With vdW-DF3-opt2, we obtain for tetragonal NdBiOS2 (P4/nmm, no. 129) a volume of 22.2 Å³ per atom.
With DFT (r2SCAN), we obtain for tetragonal MgNiSnO4 (P4122, no. 91) a density of 5.52 g/cm³, an energy above competing phases of 10 meV/atom and a cohesive energy of 4.96 eV/atom.